crystal	symmetry	observed	method	bulk modulus B0 [GPa]
C10H6Cl4O2P2	P21, No. 4	-	r2SCAN+rVV10	11
monoclinic beta-MoO3	-	-	r²SCAN	32
BaLaMn2O6 (barium lanthanum manganese oxide)	P4/mmm, No. 123	-	r2SCAN+U	174
Al2 N1 O1 Y6	Fm-3m, No. 225	-	r²SCAN	91
CoPt	P4/nmm	-	r²SCAN	240
shirokshinite (K0.5Na0.5MgSi2O5F)	-	-	r²SCAN	74
Cu4 P2 Sb1 Sr1	P4/mmm, No. 123	-	r²SCAN	73
Br6 Cs3 Sb1	P42/m, No. 84	-	r2SCAN+rVV10	16
C6H10O	P212121, No. 19	-	r2SCAN+rVV10	11
Fe13Si2 (iron silicide)	P-1, No. 2	-	r²SCAN	171
melilite-type La2Be2GeO7	-	-	r²SCAN	152
Mg6In5Al intermetallic	Immm, No. 71	-	r²SCAN	49
ScTi6Sn4	R-3m	-	r²SCAN	102
Cu3(PO4)2·H2O	C2/c, No. 15	-	r²SCAN	104
Cs1 F11 Sb2	P21/c, No. 14	-	r²SCAN	10
Nb5GaAs2 (niobium gallium arsenide)	I4/mcm, No. 140	-	r²SCAN	191
DyNi12B6 (dysprosium nickel boride)	R-3m, No. 166	-	r²SCAN	216
Mg3Rh3As (magnesium rhodium arsenide)	R-3m, No. 166	-	r²SCAN	123
Ag2 O4 Te1	C2/m, No. 12	-	r²SCAN	108
Y2NbIr4Si3 (yttrium niobium iridium silicide)	P-4m2, No. 115	-	r²SCAN	191
cubic K2SnCl6	Fm-3m, No. 225	bulk modulus 14.3 GPa	r2SCAN+rVV10	20
La4Pb3 intermetallic	I-43d, No. 220	-	r²SCAN	46
LiLa3GeS7	P63	-	r²SCAN	64
quadruple perovskite NdCu3Fe4O12	-	-	r2SCAN+U	209